| Crystal | Symmetry | System | Theory | Remark | Result |
|---|---|---|---|---|---|
| SnPtO4 | C2/m | sheet, 1 layer | OFR2 | doubtful: it includes the strain energy of another functional's geometry | E_form -1.0 eV per atom |
| BaLaAu₂Sn₂ | P-3m1 | (11-20) surface, 4.8-Å-thick slab | PBEsol | - | surface formation energy 0.9 J/m² |
| H₄Mn₂P₂SO₉ | P1 | dopants on mutually distant sites | GW (G0W0@r²SCAN) | not the ground state | computed energy gap between occupied and unoccupied states 2.654 eV |
| ZrTi2GeO8 | Cmm2 | - | HSE06 | - | E_form -2.9 eV per atom |